Calculations on thermal ALD of HfSi on Si-terminated HfSi(210) (axes b < c < a) from Hf(CH3)2Cp2, then SiH3Cl (doses: 10 Pa for 2 s then 100 Pa for 10 s, with 5 s purges) with a mean-field microkinetic model on optB88-vdW//rev-vdW-DF2 (worse than guessing on published processes) (remark: this model missed its lab check; the model has no sink for the precursor's carbon, so any that stays limits growth; no growth of HfSi, with solid SiC favoured; that may be false, as this functional puts deposition too far uphill) yield a net areal density of Hf atoms added per cycle at 100 °C of 0.00 atoms/nm², a net areal density of Si atoms added per cycle at 100 °C of 0.00 atoms/nm², a net areal density of Hf atoms added per cycle at 200 °C of 0.00 atoms/nm², a net areal density of Si atoms added per cycle at 200 °C of 0.00 atoms/nm², a net areal density of Hf atoms added per cycle at 300 °C of 0.00 atoms/nm² and a net areal density of Si atoms added per cycle at 300 °C of 0.00 atoms/nm².